La2PdZnAs2O2 (P-4m2), -0.8% strain applied along the [100] axis | HSE | calculated energy band gap: 0.00 eV
BaIrSiO6 (P312), +2% uniaxial strain along [11-20], other dimensions held | vdW-DF-C09 | magnetization M: 0.14 μB/atom
alpha-quartz SiO2 (P3221), +1% strain applied along the [0001] axis | GGA-PBEsol | lowest optical-branch frequency at the BZ center (negative for an imaginary mode): 118.3 cm-1 | directionally averaged lattice thermal conductivity κL at 300 K: 4.750 W m⁻¹ K⁻¹ | phonon thermal conductivity perpendicular to the c-axis at 300 K: 3.785 W m⁻¹ K⁻¹ | κL along the c axis at 300 K: 6.680 W m⁻¹ K⁻¹ | lattice thermal conductivity (κxx + κyy + κzz)/3 at 300 K with one isotope per element: 4.759 W m⁻¹ K⁻¹ [experiment: unstrained SiO2 (low quartz, P3121): thermal conductivity 6 W/(m K) (single crystal, in the basal plane, 298 K); unstrained SiO2 (low-quartz, P3121): thermal conductivity 7.6 W/(m K) (298 K, average over crystal directions); unstrained SiO2 (quartz, P3121): thermal conductivity 0.104 W/(cm K) (single crystal, along c, 300 K, recommended values, high purity)]
Y2Zn2AsSbO2 (P4mm) | r²SCAN (remark: without LO-TO splitting) | highest optical phonon frequency at Γ: 485 cm-1